## VFe6Ge in P4/mmm
r2SCAN results
reflectivity (450 nm): 56 %
reflectivity (550 nm): 57 %
reflectivity (633 nm): 57 %
reflectivity (650 nm): 57 %

## La4As2N2Se in C2/m
r2SCAN+rVV10 results
reflectivity (450 nm): 32 %
reflectivity (550 nm): 31 %
reflectivity (633 nm): 29 %
reflectivity (650 nm): 29 %